Computed values

compound, symmetry, system, method, remark, result
SiH(NMe2)3 adsorbed on amorphous HfO2 with 6.7 F per nm², -, "coverage 0.84 per nm², intact", r²SCAN+rVV10, "one small patch, and a learned potential made the glass; the surface is metastable, as it has a lower form", surface deformation energy 0.51 eV; adsorbate deformation energy 1.06 eV; interaction energy of the deformed adsorbate and surface -3.65 eV; non-local van der Waals contribution to the adsorption energy -0.87 eV
polar orthorhombic (Pca21) Hf0.5Zr0.5O2 with Ba on 3.12% of the cation sites and compensating vacancies on 1.56% of the O sites, -, "(001) film at -2% biaxial strain, one quasi-random Zr16Hf15BaO63 cell, uniform polarization reversal with the polar and spacer layers swapping roles", HSE06 on r²SCAN+rVV10 geometries, -, calculated band gap Eg (at the transition state) 5.40 eV
"transition state in the aqueous cleavage of the Si-H bond of Si-H at a corner of a ten-atom cage cut from silicon and capped with H, as on a (111) face (a cluster model of silicon) by acid hydrolysis with H3O⁺", -, "3 further explicit waters, etchant at 1 mol/L, direct path with no adduct; at this point: Si-O forms, Si-H breaks and 2 H transfers", B3LYP-D4/C-PCM, -, Si–H(leaving group) distance 1.719 Å; modulus of the imaginary frequency ωi 996 1/cm; Si-O distance (forming bond) 1.813 Å; ∠(incoming group···central atom–leaving group) 77 degrees
the reaction (CH3)3CNH2* → CH3C(CH2)(CH3)NH2* + H* on Ru(0001) precovered with 1.3 cod per nm², -, "1.59 nm² cell, cod: 1,5-cyclooctadiene", harmonic transition-state theory on r²SCAN+rVV10//rev-vdW-DF2, "the same calculation in rev-vdW-DF2 missed its lab check on clean surfaces' barriers; may be too fast, as any rise to the separated fragments isn't counted", log₁₀ of the forward rate constant kf (s⁻¹) at 200 °C 6.5; log₁₀ of the forward rate constant kf (s⁻¹) at 300 °C 7.6; log₁₀ of the forward rate constant kf (s⁻¹) at 400 °C 8.3
oxygen interstitial (O_i) in the vicinity of the monolayer MoS2/a-Al2O3 interface, -, "5.5 Å into the amorphous Al2O3 from interface 1, bonded to 2 Al + 1 O at charge +1, bonded to 3 Al at charge -2", TASK, one site in one model; a metastable level in HSE06; the glass itself may hold the carrier; its depth differs with its charge; the same calculation in HSE06 missed its lab check, thermodynamic charge transition level ε(0/-1) relative to the valence band maximum of monolayer MoS2 0.56 eV
interstitial F in the Cu(100) subsurface, -, "1.7 F atoms/nm², most stable site 2.15 to 4.3 Å deep", rev-vdW-DF2, "this method missed its lab check on pure metals; reference state: has an imaginary mode, so a lower structure may lie near", energy relative to the adsorbed state F* 3.09 eV
C on Si's site near the interface of SiO2 on 4H-SiC(1-100), -, "2.1 Å into the 4H-SiC from interface 2, at a site bonded to 4 C", HSE06 hybrid DFT, one site in one model; shallow levels aren't counted, stable charge state across the 4H-SiC band gap 0.00 e
nickel monoaluminide, Pm-3m, "vacancy-mediated Sc diffusion, on Ni's site, paired with a vacancy of Ni, rich limits set by the pure elements or spontaneous vacancies, ignoring other compounds", PBEsol on r²SCAN geometries, the same calculation in r2SCAN missed its lab check; an upper bound; diffusion in real samples may be far faster, activation energy for diffusion including vacancy formation in the nickel-rich limit 3.62 eV; activation energy for diffusion including vacancy formation in the aluminum-rich limit 2.50 eV